Simulation summary

HfCr4Ga3 (P4/mmm) by GGA-PBEsol => calculated band gap 0.0 eV